DFT results

When gaseous Mo(CO)4(OH2) (name: aquatetracarbonylmolybdenum) is calculated with ωB97M-V without VV10//ωB97X-D3(BJ), the permanent electric dipole moment is 7.47 D.

When gaseous LaCp (name: (cyclopentadienyl)lanthanum) is calculated with ωB97M-V without VV10//ωB97X-D3(BJ) (remark: a ground state's spin is unsure; spin-contaminated), the permanent electric dipole moment is 0.69 D.

We ran ωB97M-V without VV10//ωB97X-D3(BJ) on gaseous Sc(MeCp)2 (name: bis(methylcyclopentadienyl)scandium) and found that its permanent electric dipole moment is 0.39 D.

When gaseous AlH3(NH3) (name: amminetrihydridoaluminium) is calculated with ωB97M-V without VV10//ωB97X-D3(BJ), the permanent electric dipole moment is 5.40 D.

We ran ωB97M-V without VV10//ωB97X-D3(BJ) on gaseous Ru(O2CH)3 (name: tris(formato)ruthenium) and found that its permanent electric dipole moment is 0.00 D.

We ran PBE0-D3(BJ) on gaseous GaI2 and found that its permanent electric dipole moment is 1.19 D, its highest occupied molecular orbital (HOMO) energy is -6.55 eV, its theoretical HOMO–LUMO gap is 2.44 eV, its zero-point vibrational energy (ZPVE) is 2.9 kJ mol⁻¹, its molar entropy under standard conditions of pressure, 298 K is 339 J/(mol K) and its harmonic IR peak position of the most intense band is 253 cm^-1.

When gaseous Al(CH2SiH2CH2SiH2CH3)(CH3CH(CH3)O)(CH3) is calculated with ωB97X-D3(BJ), the magnitude of the dipole moment is 1.66 D.

We ran scalar-relativistic r2SCAN on the Cu–Kr pair (neutral atoms, isolated) (sign convention: + for a positive Kr end, state: lowest found) and found that its permanent dipole moment (PDM) at R = 1.2 Å is 2.32 D, its permanent dipole moment (PDM) at R = 1.3 Å is 2.48 D, its permanent dipole moment (PDM) at R = 1.4 Å is 2.66 D, its permanent dipole moment (PDM) at R = 1.5 Å is 2.83 D, its permanent dipole moment (PDM) at R = 1.6 Å is 2.97 D and its permanent dipole moment (PDM) at R = 1.8 Å is 3.11 D.

We ran PBE0-D3(BJ) on gaseous [InI]2 and found that its permanent electric dipole moment is 0.01 D, its highest occupied molecular orbital (HOMO) energy is -6.29 eV, its theoretical HOMO–LUMO gap is 4.35 eV, its zero-point vibrational energy (ZPVE) is 2.9 kJ mol⁻¹, its molar entropy under standard conditions of pressure, 298 K is 404 J/(mol K) and its harmonic IR peak position of the most intense band is 118 cm^-1.

When gaseous Ga(py)Cl2H (from the crystal with space group P-1, 4 formula units per primitive cell) is calculated with rev-vdW-DF2, the dipole moment magnitude is 8.50 D, the average Ga-Cl bond distance is 2.190 angstrom and the average Ga-N bond distance is 2.083 angstrom.

We ran scalar-relativistic r2SCAN on an isolated pair of neutral Rh and Au atoms (lowest electronic state found, positive if the Au end is positive) and found that its permanent dipole moment (PDM) at R = 0.9 Å is -0.98 D, its permanent dipole moment (PDM) at R = 1 Å is -0.97 D, its permanent dipole moment (PDM) at R = 1.1 Å is 1.60 D, its permanent dipole moment (PDM) at R = 1.2 Å is -0.86 D, its permanent dipole moment (PDM) at R = 1.3 Å is 0.08 D and its permanent dipole moment (PDM) at R = 1.4 Å is -0.58 D.

When an isolated pair of neutral F and Os atoms (lowest electronic state found, positive if the Os end is positive) is calculated with scalar-relativistic r2SCAN, the permanent dipole moment (PDM) at R = 0.2 Å is 0.34 D, the permanent dipole moment (PDM) at R = 0.25 Å is -0.17 D, the permanent dipole moment (PDM) at R = 0.3 Å is 1.00 D, the permanent dipole moment (PDM) at R = 0.35 Å is 0.85 D, the permanent dipole moment (PDM) at R = 0.4 Å is 0.55 D and the permanent dipole moment (PDM) at R = 0.45 Å is -0.10 D.